[HISS] GeTi3 (space group No. 221): bulk modulus = 141 GPa
[GGA-PBEsol] Ca2NbO7Ta (space group No. 8): bulk modulus = 93 GPa
[PET-MAD-S 1.6 (machine-learned potential)] CaLa2SbN (space group P4/mmm): bulk modulus = 65 GPa
[GGA-PBEsol] TiVN (space group P4/nmm): bulk modulus = 245 GPa
[GGA-PBEsol] AsPdSc (space group No. 216): bulk modulus = 121 GPa
[HSE] LuZr4 (space group No. 87): bulk modulus = 76 GPa
[GGA-PBEsol] AlGa2Hf (space group No. 139): bulk modulus = 111 GPa
[GGA-PBEsol] CdMg5S2Se3Te (space group No. 25): bulk modulus = 66 GPa
[GGA-PBEsol] RuSn (space group No. 221): bulk modulus = 193 GPa
[GGA-PBEsol] Al3Ir2Pd (space group No. 123): bulk modulus = 214 GPa
[r²SCAN] CuInSTe (space group No. 24): bulk modulus = 59 GPa
[GGA-PBEsol] CaRh2GaSi (space group I4mm): bulk modulus = 116 GPa
[GGA-PBEsol] Ca4LiPd4Zn (space group No. 12): bulk modulus = 61 GPa
[GGA-PBEsol] BiCl6MgTl (space group No. 149): bulk modulus = 18 GPa
[PET-OMAD-S (machine-learned potential)] Sr2Ge4Sb3As (space group Cm): bulk modulus = 45 GPa
[GGA-PBEsol] CdHg3Te8Zn4 (space group No. 156): bulk modulus = 45 GPa
[PET-MAD-S 1.6+D3(BJ) (machine-learned potential)] Li3NaSe2 (space group No. 115): bulk modulus = 34 GPa
[GGA-PBEsol] Ga2GeMn2 (space group No. 164): bulk modulus = 122 GPa
[GFN1-xTB (tight binding)] Al2Ga2InP5 (space group No. 44): bulk modulus = 71 GPa
[PET-OMat-S (machine-learned potential)] Pt2SrZr (space group No. 123): bulk modulus = 85 GPa
[MACE-MPA-0 (machine-learned potential)] AuNiPt4 (space group No. 123): bulk modulus = 218 GPa
[PET-OMAD-S (machine-learned potential)] chalcopyrite magnesium silicon arsenide: bulk modulus = 60 GPa
[MACE-MPA-0 (machine-learned potential)] HfZr4 (space group No. 71): bulk modulus = 107 GPa
[GGA-PBEsol] CrS4Sc2 (space group No. 12): bulk modulus = 55 GPa